DFT results

Zr2TiNiIr2Al3 (Amm2) by DFT (r2SCAN) (remark: metallic, and in good metals electrons carry most of the heat) → bulk/shear modulus ratio 2.27, speed of sound (longitudinal) 5.59 km s⁻¹, transverse acoustic velocity 2.95 km s⁻¹, Debye sound velocity v_D 3.30 km s⁻¹, T_Debye 388 K, theoretical minimum κ_L 1.0 W/(m K)